1. free-standing 6-cation-layer (10-11) slab of hexagonal P-3m1 La₂O₃, Miller indices referred to a 3.9 × 3.9 × 6.1 Å cell, 2×1 surface cell, 3 HF adsorbed per 55 Å² cell on each surface: r2SCAN+rVV10 (remark: not checked against measurements) interlayer spacing between cation layers 1 and 2 (numbered from the surface, averaged over both faces) 3.120 angstrom, interlayer spacing between cation layers 2 and 3 (numbered from the surface, averaged over both faces) 2.901 angstrom, interlayer spacing between cation layers 3 and 4 (numbered from the surface, averaged over both faces) 3.000 angstrom
2. SiH₂I on NbSi₂(10-12) with Si termination and an Br precoverage of 6.5 per nm², slab cell with a surface area of 1.53 nm²: rev-vdW-DF2 (remark: the surface itself rearranges; the layer rearranges into a higher form than its reference, and a lower one may exist) minimum Si-Si bond length between adsorbate and surface 2.37 angstrom, longest Si-H bond length in the adsorbate 1.50 angstrom, Si–I bond length in the adsorbate 2.48 angstrom
3. c-Si, Sb–S complex (Sb_Si–S_Si), charge 0, spin 1/2, about C3v symmetry, nucleus: Si with 1 S at 2.31 Å and 3 Si at 2.33 to 2.35 Å, with the most spin, mean of 3 alike: PBEsol on HSE06 geometries (remark: the cell is far too small for this state; the isotropic part lacks core polarization) isotropic part of the ²⁹Si hyperfine tensor -17.0 MHz, anisotropic ²⁹Si hyperfine constant b (A∥ = a + 2b) -7.14 MHz
4. zinc-blende GeSi, N at an interstitial site, ordered structure, +1 charge state: HSE06 (partly with r2SCAN force constants) + T-matrix (remark: not checked against measurements; rough, as its electronic state depends on the k-points; the real, disordered material conducts heat much less well) lowest resonance frequency of phonon scattering from scattering phase shifts, sharp and broad resonances alike 1.8 THz